formula, case, theory, remark, calculated band-gap energy (counting any defect levels) [eV]
polar Pca2₁ ZrO₂ containing Ca on 3.12% of cation sites together with compensating O-site vacancies on 1.56% of O sites, "(111) film at -3% biaxial strain, one quasi-random Zr31CaO63 cell", HSE06 on r2SCAN+rVV10 geometries, not checked against measurements, 5.11